Q: What does DFT-HSE06 give for an As-on-S substitution (5-fold site) in cubic ZrBa₆S₈ (space group Fm-3m) (1 out of 16)?
A: The theoretical largest eigenvalue gap in the neighborhood of the Fermi level is 1.653 eV, the theoretical gap between the highest occupied and lowest unoccupied levels is 0.000 eV, the total spin magnetic moment of the cell is 1 μ_B and the maximum spin magnetic moment on a single atom is 0.522 μ_B.

Q: What does vdW-DF-cx give for the neutral Nb vacancy in orthorhombic Nb₂BiCsO₇ (space group Pmc2₁) (cell size N_atoms = 44)?
A: The total spin magnetic moment of the cell is 3 μ_B and the maximum spin magnetic moment on a single atom is 0.967 μ_B.

Q: What does DFT-r2SCAN give for triclinic AlGa₆BN₄As₄ (space group P1)?
A: The mean atomic volume is 15.6 Å3/atom.

Task: estimate the DFT-r2SCAN result for La6Sn2Te3S (space group P-1).
Answer: lattice parameter a 4.562 angstrom, cell length b 9.140 angstrom and lattice constant c 10.23 angstrom

Q: What does rVV10 give for a neutral Se-on-W antisite (site 2 of 3) in monoclinic W₃TaS₅Se₃ (space group Cm) (cell size N_atoms = 24)?
A: The D(E) averaged from about 0.4 eV below to about 0.4 eV above E_F is 0.205 states/eV per atom.

Q: What does DFT-PBEsol give for the (010) surface of Au2CuSn3 (space group Cmcm) (11.2 Å film)?
A: The specific surface energy is 0.76 J m-2.

Q: What does DFT-PBEsol give for a Fe-on-Co substitution (site 1 of 3) in tetragonal NiPt₃Co₂ (space group P4/mmm) (12.5% Fe-doped)?
A: The D(E) averaged from about 0.4 eV below to about 0.4 eV above E_F is 1.215 states/eV per atom, the spin polarization ratio near the Fermi energy is -37.81 %, the total spin magnetic moment of the cell is 22.49 μ_B and the maximum spin magnetic moment on a single atom is 2.985 μ_B.

Task: estimate the DFT-HSE06 result for a neutral Se vacancy (site 5 of 7) in Cd4Zn4Se7Te (space group P3m1) (48-atom cell, from the pure elements) (remark: doubtful: it includes the strain energy of another functional's geometry).
Answer: defect formation enthalpy ΔH_f 3.43 eV

Q: What does DFT-r2SCAN give for In3SbTe2 (space group Immm)?
A: The D(E) averaged from about 0.2 eV below to about 0.2 eV above E_F is 0.280 states/eV per atom.

Q: What does DFT-r2SCAN give for the (001) surface of WInO4 (space group P21/c) (8.0 Å film)?
A: The average nearest-neighbour interatomic distance is 1.900 angstrom, the slab thickness d between the centres of the outermost atoms is 8.001 angstrom and the shortest interatomic contact is 1.725 angstrom.

Q: What does DFT-HSE06 give for the neutral Pb vacancy in trigonal CdPb₂S₃ (space group P-3m1) (cell size N_atoms = 24) (remark: doubtful: the k-points may have missed a band edge, or a crossing of bands)?
A: The theoretical gap between the highest occupied and lowest unoccupied levels is 0.428 eV.

Task: estimate the CHGNet 0.3.0 (machine-learned potential) result for the (11-20) surface of rhombohedral SnVO₂ (space group R-3m) (6.1 Å thick layer).
Answer: specific surface energy 0.58 J m-2